Formula, System, Theory, Remark, "avg. Bader charge (bonded Si neighbors, pre-kick) [e]"
H-capped Si0.5Ge0.5(100)-(2×1) surface (one H per dimer atom) to which 19.6 O per nm² have been added, "recoil ejection of OH from the surface, center-of-mass impulse on OH along the outward normal, with its O atom 1.43 Å below the highest atom and 1 O-Si bond to the substrate, cell area 1.22 nm², T = 0 K", r2SCAN, Bader's method divides the host's own bonds unreliably, 3.22